DFT results

Formula; System; Method; Mean lateral stress at the highest normal stress, tension positive [GPa]; Shear component of the traction on the boundary plane at the maximum normal stress [GPa]
Mg segregated to a substitutional site at the Σ5 (310)[001] STGB in fcc Cu; uniaxial tensile strain along the GB normal at 0 K with fixed transverse dimensions, one magnesium atom per 0.20 nm² of GB, bicrystal of 40 sites, 3.6 Å wide at its narrowest, 12 Å between GBs; r2SCAN; 10.2; 0.0